crystal	symmetry	functional	remark	result	measured
Rb4Au2O	I4/mmm, No. 139	HSE06 hybrid DFT	-	computed minimum direct band gap 1.39 eV	-
Li2SiO3	C2/m, No. 12	GGA-PBE	-	computed minimum direct band gap 6.80 eV	-
Cu2ThSe3	Cmcm	HSE06 hybrid DFT	-	computed minimum direct band gap 2.50 eV; density 6.44 g cm⁻³; energy above the convex hull of competing phases 13 meV/atom	-
YBO3	Pnma, No. 62	r2SCAN meta-GGA	-	computed minimum direct band gap 5.36 eV	-
InF	Fddd	HSE06 hybrid DFT	-	computed minimum direct band gap 1.49 eV	-
RbScO2	P63/mmc	HSE06 hybrid DFT	-	computed minimum direct band gap 5.59 eV	-
AgIO3	R3c, No. 161	HSE06 hybrid DFT	-	computed minimum direct band gap 3.89 eV	AgIO3 (Pca21): band gap = 3.4 eV (approximate value)
GaTaO4	C2/m, No. 12	HSE06 hybrid DFT	-	computed minimum direct band gap 6.14 eV	-
Cs2HgSn	Cmcm	HSE06 hybrid DFT	-	computed minimum direct band gap 0.74 eV	-
Na2PoI6	P-31m, No. 162	HSE06 hybrid DFT	-	computed minimum direct band gap 2.55 eV	-
Zr2Br3Cl	P-6m2, No. 187	HSE06 hybrid DFT	-	computed minimum direct band gap 1.77 eV	-
Sr2Co2O5	Cc, No. 9	r2SCAN meta-GGA	-	computed minimum direct band gap 0.67 eV	-
CsSbF6	R-3, No. 148	PBE0	-	computed minimum direct band gap 8.66 eV; density 3.85 g cm⁻³; energy above the convex hull of competing phases -103 meV/atom	-
K2MgZnP2	P-4m2, No. 115	HSEsol	-	computed minimum direct band gap 1.79 eV; density 2.76 g cm⁻³; energy above the convex hull of competing phases 9 meV/atom	-
perovskite RbCaH3	-	HSE06 hybrid DFT	-	computed minimum direct band gap 4.46 eV	-
Ge4As2Te7	R-3m, No. 166	HSE06 hybrid DFT	-	computed minimum direct band gap 0.43 eV	-
FeSbO3	C2/c, No. 15	r2SCAN meta-GGA	-	computed minimum direct band gap 2.31 eV	-
Ir3TeBr7	R3m, No. 160	HSE06 hybrid DFT	-	computed minimum direct band gap 2.03 eV	-
Ba2TiO4	Fddd, No. 70	HSE06 hybrid DFT	-	computed minimum direct band gap 5.26 eV	-
CsLiS	P2_13, No. 198	HSE06 hybrid DFT	-	computed minimum direct band gap 4.12 eV	-
FeAl2Cl8	C2/m	r2SCAN+rVV10	-	computed minimum direct band gap 1.23 eV	-
ZrCl2	Pnma, No. 62	HSEsol	-	computed minimum direct band gap 1.04 eV; density 3.74 g cm⁻³; energy above the convex hull of competing phases 60 meV/atom	-
Li2AgVO4	I-42m, No. 121	HSE06 hybrid DFT	-	computed minimum direct band gap 3.46 eV	-
Au2AsS2	P-1	HSE06 hybrid DFT	-	computed minimum direct band gap 1.69 eV	-
Ag2VO2(PO4)	C2/m, No. 12	HSE06 hybrid DFT	-	computed minimum direct band gap 3.34 eV	-
KLiFe2O4	Ama2, No. 40	r2SCAN meta-GGA	-	computed minimum direct band gap 2.77 eV	-
YAgSe2	R-3m	HSEsol	-	computed minimum direct band gap 2.85 eV; density 6.33 g cm⁻³; energy above the convex hull of competing phases 47 meV/atom	YAgSe2 (orthorhombic, AgErSe2 type, P212121): density = 5.79 g/cm³ (X-ray density)
CsLiWO4	I-4, No. 82	HSE06 hybrid DFT	-	computed minimum direct band gap 6.30 eV	-
Si	P42/ncm	HSE06 hybrid DFT	-	computed minimum direct band gap 2.28 eV	Si (phase not stated): smallest direct gap = 3.4 eV (4.2 K, at the Γ point)
Nb2Ir2GaSb	I-42d, No. 122	HSE06 hybrid DFT	-	computed minimum direct band gap 0.97 eV	-
Er2Si2O7	C2/m, No. 12	HSE06 hybrid DFT	4f levels left out	computed minimum direct band gap 6.71 eV	-
CoMnMoO6	P-42_1m, No. 113	r2SCAN+rVV10	-	computed minimum direct band gap 0.30 eV	-